Simulation summary

compound	symmetry	case	functional	result	measured
Sb2AsPO10	#5	-0.75% [001] uniaxial strain	PBE	lattice constant a 6.857 Å; lattice constant b 8.482 Å; lattice constant c 7.135 Å; density 4.510 g/cm³; mean distance to the nearest neighbour 1.721 Å; shortest distance from P to its first shell of neighbours 1.553 Å	-
beta-InSe	P63/mmc	at 2 GPa	PBE+D3(BJ)	lattice constant a 3.967 Å; lattice constant c 16.31 Å; density 5.790 g/cm³; mean distance to the nearest neighbour 2.637 Å	InSe (hexagonal, P63/mmc) at ambient pressure: density 5.55 g/cm³; InSe (β, P63/mmc) at ambient pressure: a = 4, c = 16.62 Å (exfoliated flakes, X-ray diffraction)
Ti3Nb2C2N3	#160	under biaxial strain of +1.5% in the (0001) plane	PBE	lattice constant a 3.116 Å; lattice constant c 37.46 Å; density 6.255 g/cm³; mean distance to the nearest neighbour 2.181 Å; shortest distance from C to its first shell of neighbours 2.164 Å; longest distance from C to its first shell of neighbours 2.199 Å	-
Pb3ZrTi2O9	#99	+0.5% [001] uniaxial strain	LDA	lattice constant a 3.923 Å; lattice constant c 12.43 Å; density 8.271 g/cm³; mean distance to the nearest neighbour 2.035 Å; shortest distance from O to its first shell of neighbours 1.770 Å; longest distance from O to its first shell of neighbours 2.190 Å	-